DFT results

formula  symmetry  case  functional  remark  a_iso(¹¹B) [MHz]  b(¹¹B) (A∥ = a + 2b) [MHz]
h-boron nitride  P6_3/mmc, No. 194  Si dopant on a B site paired with a vacant B site, at the measured lattice, charge -1, spin 1/2, about C1 symmetry, nucleus: B with 3 N at 1.39 to 1.47 Å, 3.89 Å from the atom with the most spin  HSE06  in a test radical the isotropic part was over 25% off the all-electron value  12.3  3.62